First-principles data

Compound; Symmetry; Case; Functional; Result; observed
δ-Al3Ni2; -; -; DFT (PBE); calculated band gap 0.00 eV; -
ScInN2; R-3m, No. 166; -; DFT (PBEsol); "direction-averaged hole mass mh (harmonic mean) 0.402 m_0; isotropic shear modulus μ (Hill approximation) 110.2 GPa; aggregate Young's modulus Y (VRH) 278.5 GPa; elastic modulus C11 384.6 GPa; elastic modulus C12 114.1 GPa"; -
B1 magnesia; -; at 3 GPa; DFT (PBEsol); "Poisson's ratio from the Hill-averaged bulk and shear moduli 0.192; polycrystalline P-wave velocity 9.747 km/s; vt (polycrystal) 6.021 km/s; elastic Debye temperature θD 943.5 K"; "MgO (periclase, Fm-3m) at ambient pressure: Debye temperature 946 K (single crystal); MgO (rock salt, Fm-3m) at ambient pressure: Poisson's ratio 0.18 (293 K), longitudinal speed of sound 9.709 km/s (293 K, Hill average of single-crystal constants, resonance), transverse speed of sound 6.05 km/s (polycrystal)"
WGeC2; P-4m2, No. 115; -; DFT (PBE); "D(E) averaged from about 0.2 eV below to about 0.2 eV above EF 0.484 states/eV per atom; Fermi velocity averaged over the Fermi surface 5.490 10⁵ m/s"; -
L21 ScPd2Al; -; -; PET-OMAD-S (machine-learned potential); "isotropic shear modulus μ (Hill approximation) 34.75 GPa; aggregate Young's modulus Y (VRH) 95.90 GPa; elastic modulus C11 162.4 GPa; elastic modulus C12 118.2 GPa; elastic modulus C44 47.08 GPa; Poisson's ratio from the Hill-averaged bulk and shear moduli 0.380"; -
TaNbC2; P4/mmm, No. 123; -; DFT (PBEsol); average volume per atom 11.0 A^3/atom; -
GaAl3P2As2; P-4m2, No. 115; -; PBE0@PBE; calculated Eg (direct) 2.818 eV; -
TiAg3; P4/mmm; -; MACE-MPA-0 (machine-learned potential); bulk modulus K 90 GPa; -